{"compound": "interstitial H near the polar-face SiO2/4H-SiC interfaces, model 3", "system": "4.7 Å into the 4H-SiC from interface 2, the C face, (000-1), of 4H-SiC against SiO2, bonded to 1 C at charge +1, bonded to 3 Si at charge -1", "method": "HSE", "remark": "one site in one model; a metastable level; this method missed its lab check", "ε(+1/0) − E_VBM, 4H-SiC [eV]": 2.37, "+1/0 defect level measured down from the conduction-band bottom of 4H-SiC [eV]": 0.76, "E(+1/0) − E_V, with E_V of amorphous SiO2 [eV]": 5.08, "separation between the amorphous SiO2 conduction-band edge and the +1/0 trap level, E_C − E_t [eV]": 2.40, "ε(0/-1) − E_VBM, 4H-SiC [eV]": 1.31, "0/-1 defect level measured down from the conduction-band bottom of 4H-SiC [eV]": 1.83}